crystal	system	functional	remark	result
interstitial O in a stack of amorphous SiO2 between TiN(001) electrodes with 1.7 more O per nm²	2.0 Å from the electrode's outer plane at interface 1, 8.6×10¹³ per cm²	DFT (r2SCAN)	one site in one model; only its sign was checked against measurements	change in the barrier to electrons at the gate electrode (positive when the effective work function goes up) 0.38 eV
conversion of adsorbed CHC(CF3)O and adsorbed oxygen into adsorbed CC(CF3)O and adsorbed OH on Rh(211)	-	RPBE//rev-vdW-DF2	-	activation energy relative to the separately adsorbed reactants 1.04 eV
SiO2 in non-crystalline form	reaction Si-O + H2O → Si-OH + H-O of one molecule with one Si-O bond, at one 1.63 Å bond picked as typical, with the attacked Si bonded to 4 O, and the leaving O to 2 Si at an angle of 126° to the bond, at the transition state	r²SCAN+rVV10	a learned potential made the glass	magnitude of the imaginary frequency with all other glass atoms fixed 556 cm^-1; internuclear distance r between the attacked silicon and the leaving oxygen 1.85 Å; distance of the molecule's oxygen atom from the attacked silicon atom 1.79 Å; separation between the incoming molecule's O and the transferred H 1.34 Å; r(leaving O···transferred H) 1.09 Å
a-Si3N4 slab terminated by NH2 (4.3 nm⁻²) and NH (4.3 nm⁻²)	dicarbonyl(methylcyclopentadienyl)(nitrosyl)molybdenum adsorbed on a full inhibitor layer of acetic acid (bound by AcOH + NH2* → C2H3O2* + NH3; 4.3 per nm²), less one molecule per cell,, 1.16 nm² cell, gas at 10 Pa	transition-state theory on HSE06-D3(BJ)//r²SCAN+rVV10	not checked against measurements; one patch of a glass that a learned potential made; the slab has a lower form; with estimated vibrations	log10 of the equilibrium fractional coverage by the intact molecule at 250 °C, ignoring reactions -6.2